DFT results

crystal, symmetry, system, method, result
Sn2CdPb5Te8, #8, -, PET-OMat-S (machine-learned potential), mean atomic volume 34.0 Å³/atom
HfCo8, I4/mmm, spins alternating (001) planes, DFT-PBEsol, cell parameter a 7.515 Å; unit cell dimension c 3.485 Å; ρ_calc 10.97 g cm⁻³; average distance from each atom to its closest neighbor 2.371 Å
ZnPtNbLi, #216, -, DFT-PBEsol, harmonic average of the effective mass of holes over crystal directions 0.217 m_0; polycrystalline shear modulus in the Voigt-Reuss-Hill approximation 75.57 GPa; isotropic Young's modulus in the Voigt–Reuss–Hill (VRH) scheme 196.6 GPa; C11 212.3 GPa; C12 140.2 GPa
GaAlCu6Sr4, #42, keeping the Sr4Au6AlGa lattice, HISS, density of electronic states g(E) within roughly 0.4 eV on either side of the Fermi level 0.484 states/eV per atom